Calculated properties

DFT (PBE) predicts that the (100) surface of Cd2ZnS3 [I-4m2] (4.1 Å film) has a surface formation energy of 0.3 J/m2. SevenNet-l3i5 (machine-learned potential) predicts that MgCd2Zn2Te5(010) surface [Imm2] (8.9 Å film) has a surface formation energy of 0.2 J/m2. DFT (PBEsol) gives AlV(11-20) surface [P-6m2] (5.5 Å film) a surface formation energy of 2.1 J/m2. DFT (PBEsol) predicts that BaSrTiO4(100) surface [I4mm] (9.8 Å film) has a surface formation energy of 1.0 J/m2.